DFT results

Q: What does HSE06 give for Rh3GaC (Pm-3m)?
A: The compression modulus is 250 GPa.

Task: estimate the SG4 result for ZnHg4Se2Te3 (I-4m2).
Answer: compression modulus 46 GPa

Q: What does optB88-vdW give for GaBP2 (P-4m2) (on the lattice of GaBAs2)?
A: The compression modulus is 50 GPa.

Q: What does r²SCAN give for Ca2ZrTiN4 (P4mm)?
A: The compression modulus is 131 GPa.

Q: What does r²SCAN give for TaAg2Al5 (I4/mmm)?
A: The compression modulus is 103 GPa.

Task: estimate the PBEsol result for Sc2GeTe4 (Fd-3m).
Answer: compression modulus 43 GPa

Q: What does PET-MAD-S 1.6 (machine-learned potential) give for Be2Cd3SSe4 (I-4m2)?
A: The compression modulus is 60 GPa.

Q: What does PET-OMat-S (machine-learned potential) give for Hf4RuRh (P4/mmm)?
A: The compression modulus is 150 GPa.

Task: estimate the PET-MAD-S 1.6 (machine-learned potential) result for Hf5Sc2N3 (R-3m).
Answer: compression modulus 122 GPa

Q: What does MACE-MPA-0 (machine-learned potential) give for KLa2NbO6 (R3)?
A: The compression modulus is 75 GPa.

Task: estimate the r²SCAN result for Ti6Ge2Pt (P-62m) (on the lattice of Ti6Ge2Si).
Answer: compression modulus 160 GPa

Task: estimate the MACE-MPA-0+D3(BJ) (machine-learned potential) result for In2Al2P3Sb (Cm) (on the lattice of Ga2Al2P3Sb).
Answer: compression modulus 107 GPa

Task: estimate the SevenNet-0 (machine-learned potential) result for MgTiFe4 (F-43m).
Answer: compression modulus 145 GPa

Task: estimate the PET-MAD-S 1.6 (machine-learned potential) result for AgF2H (R-3m).
Answer: compression modulus 46 GPa

Q: What does PET-MAD-S 1.6 (machine-learned potential) give for La2Au6Al (P-3m1)?
A: The compression modulus is 93 GPa.

Task: estimate the SevenNet-0 (machine-learned potential) result for NaIn2I3 (Immm).
Answer: compression modulus 13 GPa